| Crystal | Space group | System | Method | DOS near EF (about ±0.4 eV) [states/eV per atom] |
|---|---|---|---|---|
| ordered Ge0.75Sn0.25 | P3m1, No. 156 | neutral tin vacancy defect (site 2 of 2), 32-atom cell | GGA-PBE | 0.252 |
| LaSb2As3 | P-6m2, No. 187 | neutral hydrogen interstitial, 24-atom cell | GGA-PBE | 0.358 |
| TaMoS2Se2 | P-6m2 | neutral Cu interstitial, 24-atom cell | PBE+D3(BJ) | 0.268 |
| WMoGe2Si2 | Amm2, No. 38 | hafnium dopant on a tungsten site, 25% Hf | AM05 | 0.256 |
| zirconium diarsenide | Pnma, No. 62 | bismuth dopant on an arsenic site (7-fold site), 1 in 16 | optB88-vdW | 0.204 |
| nickel antimony sulfide | P213, No. 198 | neutral antisite sulfur on the antimony sublattice, 24-atom cell | GGA-PBEsol | 0.495 |
| TiSi2TaC4 | P3m1, No. 156 | - | GGA-PBE | 0.253 |
| CoNiSi4 | P4/mmm, No. 123 | - | SCAN | 0.183 |